crystal & space group & case & functional & result \\
\hline
Zn2Pd9Mg & P4/mmm & Al-for-Zn substitution (AlZn), 1 in every 8 substituted & r2SCAN & unit-cell parameter a 3.897 Å; length of lattice vector c 11.65 Å; average distance from the impurity site to the 12 nearest atoms 2.729 Å; per-atom volume change ΔV/V_0 0.018 % \\
MnCaGe2O7 & C2 & vanadium-for-Ge substitution, 1 in every 6 substituted & HSE06 & unit-cell parameter a 6.787 Å; lattice constant b 8.471 Å; length of lattice vector c 4.731 Å; average distance from the impurity site to the 4 nearest atoms 1.698 Å; per-atom volume change ΔV/V_0 3.236 % \\